DFT results

At the DD-PBE0 on HSE06 geometries level, a defect pair of a F interstitial and Ti replacing Hf (F_i–Ti_Hf) in monoclinic HfO2 [#14] (charge -2, spin 1/2, about C1 symmetry, nucleus: Hf with 7 O at 2.01 to 2.32 Å, 3.72 Å from the atom with the most spin) (remark: hardly checked against measurements for such a metal; the isotropic part lacks core polarization) shows an isotropic ¹⁷⁷Hf hyperfine coupling a of 8.90 MHz and an axial ¹⁷⁷Hf hyperfine coupling b (A∥ = a + 2b) of 0.50 MHz.
At the DD-PBE0 on HSE06 geometries level, a defect pair of Sr replacing Hf and Sc replacing Hf (Sr_Hf–Sc_Hf) in ordered Hf0.5Zr0.5O2 [#7] (polar orthorhombic phase, Hf and Zr in alternate (001) planes, charge 0, spin 1/2, about C1 symmetry, nucleus: Hf with 7 O at 2.02 to 2.24 Å, 2.1 Å from the atom with the most spin) (remark: a lower, rearranged state exists; the isotropic part lacks core polarization) shows an isotropic ¹⁷⁷Hf hyperfine coupling a of -24.1 MHz and an axial ¹⁷⁷Hf hyperfine coupling b (A∥ = a + 2b) of -0.80 MHz.